Calculated properties

CuAg5As2S8 (space group C2) | BLYP | calculated Eg 0.51 eV
MoWCoNi2Si4 (space group C2), at 12 GPa | HSE06 hybrid DFT | calculated Eg 0.00 eV
Zr3Mo3Ge2Si (space group P-62m), on the lattice of Zr3Ru3Ge2Si | HSE06 hybrid DFT | calculated Eg 0.00 eV
HfNbS4 (space group P-3m1), on the lattice of HfNbSe4 | HSE03 | calculated Eg 0.00 eV
YFeCd5 (space group P4/mmm), +1.6% biaxial strain in the (110) plane, other dimensions held | HSE12 (remark: not the ground state) | calculated Eg 0.00 eV
SnCd3SeTe3 (space group Amm2), +1.5% shear strain between [100] and [010] | HSE06 hybrid DFT | calculated Eg 0.54 eV
Ge4Sb2Se7 (space group R-3m) | r2SCAN+rVV10 | calculated Eg 0.32 eV
PbCo2F6 (space group P-31m) | HSE06 hybrid DFT | calculated Eg 4.90 eV